Simulation summary

LDA (VWN) predicts that TiPdSi4 (space group F222, #22) (at p = 20 GPa) has a DOS near EF (about ±0.2 eV) of 0.539 states/eV per atom.
WC gives A15 triniobium tin (at p = 3 GPa) a DOS near EF (about ±0.2 eV) of 1.427 states/eV per atom.
DFT (r2SCAN) gives ZrTiN2 (space group P4/mmm, #123) (ε_[001] = +1.5%, uniaxial) a DOS near EF (about ±0.2 eV) of 0.422 states/eV per atom, a mean carrier speed at the Fermi energy of 7.254 10⁵ m/s, an elastic strain energy of 3.675 meV per atom and an axial stress under uniaxial loading (tensile positive) of 7.155 GPa.
DFT (PBEsol) predicts that Fe4Pt (space group I4/mmm) has a DOS near EF (about ±0.2 eV) of 0.950 states/eV per atom, a spin polarization P close to the Fermi level of -61.39 % and a max. atomic spin moment ms of 2.845 Bohr magnetons.